DFT results

With PBEsol, we obtain for MgCaF₄ (space group P4/mmm, no. 123) (remark: doubtful: it includes the strain energy of another functional's geometry) an alloy formation enthalpy from the Fm-3m parent compounds CaF₂ and MgF₂ of 40.13 meV atom⁻¹.

Calculations on Mg₃CaF₈ (space group Pm-3m, no. 221) with PBEsol (remark: doubtful: the cell and its end members may not have kept one structure) yield an alloy formation enthalpy from the Fm-3m parent compounds CaF₂ and MgF₂ of 34.09 meV atom⁻¹.

Calculations on MgCa₃F₈ (space group Pm-3m, no. 221) with PBEsol (remark: doubtful: the cell and its end members may not have kept one structure) yield an alloy formation enthalpy from the Fm-3m parent compounds CaF₂ and MgF₂ of 27.48 meV atom⁻¹.